LDA predicts that tetragonal GaIn2AlN4 in I-4 has an atomic volume of 12.7 Å3/atom. GGA-PBEsol gives tetragonal CaAl2Te4 in P4/nbm a ΔEf of -0.76 eV/atom. r²SCAN gives hexagonal HfAuAl in P63/mmc (remark: without LO-TO splitting) an ω_max(Γ) of 331 1/cm. GFN1-xTB (tight binding) predicts that tetragonal Ag8Al in I4/mmm (remark: without LO-TO splitting) has an ω_max(Γ) of 164 1/cm. LAK predicts that orthorhombic ZrHf3C4 in Cmmm has an atomic volume of 12.8 Å3/atom. HSE06 predicts that orthorhombic TaIr in Cmmm has a theoretical Eg of 0.00 eV. HSE06+D3 gives orthorhombic SiGeCl4 in Pmn21 (biaxially strained by +3% in the (100) plane) a maximum first-shell Ge–neighbour separation r_max of 2.408 angstrom and a strain perpendicular to the (100) plane of -0.314 %. GGA-PBEsol gives Ag4TiTe4 in I-42m an effective mass of electrons of 0.99 m₀. HSE06 predicts that cubic MgZrCu4 in F-43m (remark: without LO-TO splitting) has an ω_max(Γ) of 292 1/cm. r²SCAN predicts that α-bismuth iron oxide (-3% biaxial strain parallel to (0001), zero out-of-plane strain) has a magnetization M of 0.00 μB/atom. Measurements on BiFeO3 (perovskite) find a saturation moment per atom of 0.01 μB (in a saturating field, 5 K, weak ferromagnetism of canted antiferromagnet, epitaxial film, SQUID magnetometry). GGA-PBEsol gives orthorhombic LaYPt2 in Amm2 (+1.6% biaxial strain parallel to (001), zero out-of-plane strain) (remark: without LO-TO splitting) an ω_max(Γ) of 147 1/cm. sX-LDA gives beta-cristobalite silicon(IV) oxide in I-42d (ε_[110] = -1%, uniaxial) a theoretical Eg of 7.42 eV. Measurements on unstrained SiO2 (phase not stated) find a band gap of 9.0 eV (300 K).